First-principles data

Compound & Space group & System & Method & Remark & Phonon thermal conductivity at 300 K and a defect density of 1 × 10²¹ cm⁻³ [W/m·K] \\
\hline
zinc-blende GeSi & F-43m, no. 216 & gold incorporated on the silicon sublattice (AuSi), ordered model, charge +1, no free-carrier scattering & PBEsol (partly with r2SCAN force constants) + T-matrix and Boltzmann transport & the same calculation in r2SCAN missed its lab check on dopants that give free carriers; rough, as it's largely extrapolated to long waves; rough, as its electronic state depends on the k-points; the real, disordered material conducts heat much less well; the force constants are rough & 4.25 \\